Compound; Space group; System; Method; Remark; Result
Ga-Zn-O in the amorphous phase (Ga:Zn at. ratio 1:2); -; O atom (bonded to 1 Ga and 3 Zn at 1.86 to 2.16 Å) (the higher in coupling of 2 such), non-defective cell, melt-quench realization 4; LAK on r2SCAN geometries; "such values missed their lab check; a learned potential made the glass"; ¹⁷O quadrupole coupling constant (C_Q) 3.04 MHz
α-cristobalite SiO2(101) slab bearing 4.9 single silanols (≡Si-OH) per square nanometer of surface; -; "band of the bend of OH bonded to Hf and Si (the higher in wavenumber of 2 such; one mode per cell) at the reacting site after the step B-O-H* + Hf(NMe2)4 → B-O-Hf(NMe2)3* + HNMe2 (earlier: BCl3 binds at O-H and loses Cl as HCl, then H2O replaces the grafted group's Cl with OH, releasing HCl (twice)), 1.6 nm² per periodic cell"; r2SCAN+rVV10; "not checked against measurements; the product may have lower forms"; absolute IR intensity A per cell (E-field perpendicular to the surface) 36 km/mol
ordered In0.25Al0.75P; P-43m; Rh replacing Al, atomically ordered alloy; G₀W₀@r2SCAN + r2SCAN relaxation energies; "less sure for a partly filled d or f shell; a charge may not be stable; the host's gap may be too narrow; not converged with the cell's size; not checked against measurements"; (+1/+2) level relative to the valence band maximum 0.24 eV
amorphous In-Ga-Zn-O (In:Ga:Zn = 1:4:1); -; "O atom (bonded to 1 In, 1 Ga and 1 Zn; 3.86 Å from the defect) at an O vacancy holding one H (charge +1; as H on metal; the missing O was bonded to 1 In and 2 Ga; nearest metals Ga at 2.0 Å, In at 2.1 Å, Ga at 2.2 Å, Ga at 3.1 Å and In at 3.6 Å)"; DFT (r2SCAN); "such values missed their lab check; a learned potential made the glass"; "¹⁷O quadrupole coupling constant (C_Q) 5.04 MHz; EFG asymmetry parameter η 0.66"
gaseous TeI3; -; name: tellurium triiodide; G0W0@ωB97X-D3(BJ)//ωB97X-D3(BJ); not checked against measurements; "ionisation energy of occupied level 1, counted from the highest, degenerate levels grouped 8.1 eV; ionisation energy of occupied level 2, counted from the highest, degenerate levels grouped 9.1 eV; ionisation energy of occupied level 3, counted from the highest, degenerate levels grouped 9.4 eV; ionisation energy of occupied level 4, counted from the highest, degenerate levels grouped 9.6 eV; ionisation energy of occupied level 5, counted from the highest, degenerate levels grouped 9.9 eV; ionisation energy of occupied level 6, counted from the highest, degenerate levels grouped 10.0 eV"
MgO; Fm-3m; N on O's site next to Na on Mg's site, charge +1, spin 1/2, about Cs symmetry, nucleus: O with 1 N at 1.46 Å and 4 Mg at 2.01 to 2.26 Å, 1.46 Å from the atom with the most spin; hybrid DFT (HSE06); this charge is never the stable one; p-orbital spin population in the atom's PAW sphere 0.083 electrons
CoCp(CO)2 adsorbed on bare In0.5Ga0.5As(110); -; undissociated, 0.69 molecules/nm²; r2SCAN+rVV10; "this method missed its lab check; the alloy is an ordered stand-in"; E_ads (negative for stable adsorption) -0.96 eV
β-Si3N4(10-10) with surface group densities of 4.5 nm⁻² for NH2 and 4.5 nm⁻² for NH; -; etch step (*N)3Si(NH2) + HCl(g) → (*N)3SiCl + NH3(g) (HCl replacing NH2), A_cell = 1.32 nm²; rev-vdW-DF2//r2SCAN+rVV10; "r2SCAN+rVV10 missed its lab check on barriers; a higher saddle may lie on the way; a lower path may exist; the saddle covers only a later part of the step"; relative TS energy (separated reactants = 0) -0.18 eV
amorphous In-Ga-Zn-O (In:Ga:Zn = 1:3:2); -; "O atom (bonded to 1 In, 1 Ga and 1 Zn; 3.14 Å from the defect) at an O vacancy (charge 0; the missing O was bonded to 2 In and 1 Ga; nearest metals In at 1.3 Å, In at 1.8 Å, Ga at 2.9 Å, Zn at 3.3 Å and Zn at 3.5 Å)"; HSE06 on r2SCAN geometries; "such values missed their lab check; a learned potential made the glass"; ¹⁷O quadrupole coupling constant (C_Q) -4.67 MHz
TiSi; Pnma; Mn replacing Si, element-rich limits at μi = μi(pure element) or where a vacancy formation energy reaches zero, other compounds neglected; optB86b-vdW on r2SCAN geometries; not checked against measurements; "defect formation energy of dissolved Mn, Ti-rich chemical potentials, bulk Mn reference 0.37 eV; defect formation energy of dissolved Mn, Si-rich chemical potentials, bulk Mn reference 1.91 eV"
tetragonal GeO2; -; W replacing Ge, charge +1, spin 1/2, about D2h symmetry, nucleus: Ge with 6 O at 1.85 to 1.92 Å, 2.95 Å from the atom with the most spin, mean of 2 alike; r2SCAN on HSE06 geometries; the sign means little, as η is near 1; CQ(⁷³Ge) -17.8 MHz
the fourth transition state in the aqueous cleavage of the Si-O bond of Si(NH2)(OH)2-OSiH3 (a cluster model of silicon oxynitride) by two HF; -; "3 further explicit waters, etchant at 1 mol/L, its parts already together, associative path; at this point: Si-O breaks"; ωB97M-V/SMD//B3LYP-D4; -; "Si-O Wiberg bond order (bond to the leaving group) 0.13; partial charge on the central Si from IAO population analysis 1.93 e; IAO partial charge of the leaving oxygen atom -0.89 e"
Si2N2O; Cmc21; vanadium (V, which isn't a vacancy) on Si's site, charge -1, spin 1, about C1 symmetry, nucleus: Si with 1 O at 1.63 Å and 3 N at 1.67 to 1.74 Å, 3.02 Å from the atom with the most spin; PBEsol on HSE06 geometries; -; local spin population from Voronoi analysis 0.008 electrons
ZrO2(-111) (monoclinic, hydroxylated, bridging OH at 4.5 nm⁻²); -; "O atom (bonded to H and O, and to Zr of the surface; donating an H bond to O) of intact adsorbed H2O2, coverage = 0.75/nm2"; r2SCAN ΔSCF on r2SCAN+rVV10 geometries; "its lab check passed, but had no case like this; at best metastable, as a reacted form is lower; a bond of the surface opens; less sure, as electrons probably drifted into a level that the hole pulls down"; "EB(O 1s) (adsorbate-free surface E_vac = 0, calibrated to one experimental line) 538.00 eV; XPS chemical shift of O 1s from the substrate component 3.34 eV; final-state (screening) contribution to the O 1s binding energy shift from the substrate line 1.24 eV"
free-standing ZrO2 slab (parent phase: polar orthorhombic Pca21, orientation: (010), cation layers: 6); -; polar axis: c, supercell: 2×1 (54 Å²), surfaces: bare, defects per supercell: 2 Al_Zr + 1 V_O, dopant position: second cation layer; r2SCAN on r2SCAN+rVV10 geometries; not checked against measurements; "dopant solution energy with corundum Al2O3 and monoclinic ZrO2 as reservoirs 0.525 eV per Al; doping-induced change in the vacuum level difference (dopant-side surface minus opposite surface) -0.44 eV"
CH3CHOH/Pt(111) adsorption system; -; -; rev-vdW-DF2; this method missed its lab check; formation energy relative to CH4(g), H2O(g) and H2(g) 1.15 eV
rhombohedral LaAlO3; R-3c; interstitial Au; DD-RSH-CAM; "a lower state may be missing; this method missed its lab check on levels"; emission FWHM at 300 K for electron capture in charge state +2 0.84 eV
a free-standing (-111) film of 6 cation layers cut from monoclinic (P21/c) HfO2; -; bare, doped with 1 La for Hf and 1 interstitial H per 44 Å² cell, dopants in the middle layers; r2SCAN+rVV10; not checked against measurements; "mean doping-induced bond-vector change in cation layer 1 from the surface, averaged over both faces 0.02 Å; mean doping-induced bond-vector change in cation layer 2 from the surface, averaged over both faces 0.04 Å; mean doping-induced bond-vector change in cation layer 3 from the surface, averaged over both faces 0.19 Å"
diamond-cubic Ge (Fd-3m) with 3.12% of its atoms replaced by V (1.4×10²¹ cm⁻³); -; non-SOC calculation, ordered array of neutral impurities, host at its undoped r2SCAN lattice constants, conduction band edge defined at L; LAK on r2SCAN geometries; "not checked against measurements; the mass is rough, as the band is strongly mixed"; Fermi velocity relative to that of the undoped band, corrected for supercell zone folding 0.71
bare TiN(100) surface; -; etch step CF4(g) → CF3 (on 2 Ti) + F (on 1 Ti) (CF4 breaking its C-F bond), 1.16 nm² slab cell; rev-vdW-DF2//r2SCAN+rVV10; not checked against measurements; "barrier height measured from the adsorbed state 0.82 eV; transition-state energy vs. reactants at infinite separation 0.62 eV; energy barrier for the back reaction 2.85 eV; overall activation barrier (maximum energy increase from any state to a subsequent one) 0.82 eV"
CCHCHCHC* → CCHCHCC* + H* on the Si-terminated Mo5Si3(110) surface; -; -; r2SCAN+rVV10//rev-vdW-DF2; not checked against measurements; ΔE_rxn (species adsorbed separately) 0.65 eV
Si; -; substitutional Bi dopant paired with a substitutional S dopant, charge 0, spin 1/2, about Cs symmetry, nucleus: Si with 4 Si at 2.36 to 2.37 Å, 5.85 Å from the atom with the most spin, mean of 2 alike; hybrid DFT (HSE06); "probably depends on the cell's size; the isotropic part lacks core polarization"; "²⁹Si principal hyperfine coupling constant (smallest in magnitude) -21.4 MHz; middle principal silicon-29 HFC value by magnitude -21.8 MHz; ²⁹Si principal hyperfine coupling constant of largest magnitude -23.3 MHz"
As dangling bond backed by one each of As, Ga and In, with an Cl atom added, near the interface of Al2O3 on As-terminated In0.5Ga0.5As(001); -; 1.3 Å into In0.5Ga0.5As from its As-terminated (001) underside, which forms interface 2 with Al2O3; hybrid DFT (HSE06); "one site in one model; a metastable level; a lower structure may be missing; the passivant also bonds to other atoms; a nearby site is lower; a lower state of another sort isn't counted; the carrier is trapped on other atoms nearby; this method missed its lab check"; Fermi level position above the In0.5Ga0.5As VBM where the stable charge state changes between +1 and 0 0.07 eV
Pd2Si; P-62m; Re_i migration; RPBE on r2SCAN geometries; "not checked against measurements; a lower path may be missing"; "migration energy along [001] 2.54 eV; transition-state solution energy of Re, highest saddle, vs. elemental bulk Re 4.80 eV; interstitial migration energy Em along a path that never takes a substitutional site 2.45 eV"